Calculated properties

| compound | space group | system | method | remark | result |
|---|---|---|---|---|---|
| (110)-oriented Cs$_3$BP$_2$ surface | C2/c, No. 15 | slab thickness = 13.2 Å | r²SCAN | - | ionization potential (IP) 2.5 eV |
| La2IrNi4Sb3 | P-4m2 | neutral Ni vacancy (site 1 of 3), 30-atom cell, from the pure elements | PET-OMat-S (machine-learned potential) | - | E$_f$ 0.5 eV |
| Fe$_4$Pt$_3$Pd | P4/mmm, No. 123 | neutral Pd$_{Fe}$ defect, 32-site supercell | PBEsol | - | near-Fermi-level density of states (DOS, window half-width ≈ 0.4 eV) 0.791 states/eV per atom; spin polarization near the Fermi level -35.23 %; net spin magnetisation per cell 49.6 μ_B; largest on-site spin moment 2.987 μ_B |
| (110)-oriented BaY$_2$Ag$_3$ surface | P4/mmm, No. 123 | slab thickness = 5.2 Å | LDA | doubtful | near-Fermi-level density of states (DOS, window half-width ≈ 0.2 eV) 0.962 states/eV per atom |